With PBEsol+DMFT, we obtain for CsP2S7V (C2, monoclinic) a largest lasting moment of a d shell in the paramagnet of 2.053 μB and a largest instantaneous moment of a d shell of 2.356 μB.
Calculations on GaGeIn2Zn2 (P1, triclinic) with r2SCAN yield a volume of 20.0 Å³/atom.
Calculations on As(P) in B2Nb5P (Fmmm, orthorhombic) (1 out of 4) with r²SCAN+D3(BJ)-ATM+SOC yield a density of states within about 0.4 eV of the Fermi level of 0.265 states/eV per atom.
Calculations on Ge substituting for P in Ga2PSb (I-42d) (1 in 10) with HSE06 (remark: doubtful: it includes the strain energy of another functional's geometry) yield a substitution energy of 1.62 eV.